Task: estimate the r2SCAN+rVV10 result for the ligand transfer F* + B(CH3)3 → CH3* + BF(CH3)2, which hands CH3 to a top Al atom (originally bonded to 4 F and 2 O) on amorphous AlOF (1.39 nm² cell) (remark: not checked against measurements; includes a rearrangement after desorption; one site of one small amorphous model; the starting site has a lower form).
Answer: desorption energy of the gaseous product -0.15 eV

Task: estimate the r2SCAN+rVV10 result for the polar Pca2₁ phase of Hf0.5Zr0.5O2 with 12.5 cat.% Cr and compensating vacancies on 3.12% of O sites (unstressed, disorder represented by a single Hf14Zr14Cr4O62 quasirandom cell).
Answer: mean Bader charge of Zr 2.69 e

Q: What does LAK on r2SCAN+rVV10 geometries give for 2H-WS2:Tc (P63/mmc, [Tc] = 7.7×10²⁰ cm⁻³, 4.17% of W sites) (bulk layered crystal, periodic neutral dopants, undoped r2SCAN+rVV10 lattice, site symmetry mm2, no SOC) (remark: not checked against measurements; another form is close in energy, and other methods may prefer it)?
A: The magnetic moment per dopant is 1 μB, the magnetic moment on Tc is 0.49 μB and the magnetic moment on Tc's neighbors is 0.11 μB.

Q: What does HSE06 ΔSCF give for an O atom (bonded to 1 H at 0.98 Å and 2 Al at 1.85 to 1.89 Å; bonded to the added H; 5.1 Å into the amorphous Al2O3 from the interface at the N face (000-1) of GaN) at interstitial H (charge +1; 5.3 Å into the amorphous Al2O3 from the interface at the N face (000-1) of GaN) in a stack of (0001) GaN capped with Al2O3 (remark: atoms' shifts narrowly missed their lab check; one small model of the interface; the glass has partly ordered; includes a wider rearrangement of the stack)?
A: The core-level O 1s binding-energy shift (relative to the mean line inside the amorphous Al2O3 without the defect) is 1.53 eV.

Task: estimate the RPBE//rev-vdW-DF2 result for TiCl adsorbed on the Al-terminated (110) face of Al3Ti after preadsorption of 5.7 Al(CH3) species per nm² (1.4 nm² surface supercell) (remark: the same calculation in rev-vdW-DF2 missed its lab check on clean surfaces; the layer has a lower arrangement that the search missed; the search may have missed a lower arrangement of the layer).
Answer: formation energy (against Ti(s), HCl(g) and H2(g)) -1.40 eV and change in adsorption energy from the clean surface (positive if weaker) 0.12 eV

Q: What does DD-RSH-CAM give for substitutional O on the S site in ordered ZnSe0.25S0.75 in P-43m (ordered phase of the alloy)?
A: The distance from the O atom to its nearest neighbour, Zn (charge 0) is 2.03 Å and the displacement of the O atom from the lattice site (charge 0) is 0.00 Å.

Task: estimate the PBEsol on HSE06 geometries result for C on O's site next to Ga on Al's site in alpha-Al2O3 in R-3c (charge -1, spin 1/2, about C1 symmetry, nucleus: Al with 5 O at 1.85 to 2.10 Å and 1 C at 1.98 Å, 1.98 Å from the atom with the most spin) (remark: the isotropic part lacks core polarization).
Answer: isotropic ²⁷Al hyperfine coupling a 43.7 MHz and axial ²⁷Al hyperfine coupling b (A∥ = a + 2b) 5.45 MHz

Task: estimate the RPBE//rev-vdW-DF2 result for Al(EtCp)I adsorbed on Al-terminated Ni2Al3(10-11) (remark: the same calculation in rev-vdW-DF2 missed its lab check; some starts fell apart, so it may be short-lived).
Answer: formation energy (against Al(s), CH4(g), HI(g) and H2(g)) 6.35 eV